DFT results

At the rev-vdW-DF2 level, atomic O adsorbed on Rh(211) precovered with 1.7 hfac per nm² (1.78 nm² cell, hfac: hexafluoroacetylacetonate) (remark: the search may have missed a lower arrangement of the layer) shows a minimum adsorbate–surface O–Rh distance of 1.87 Å.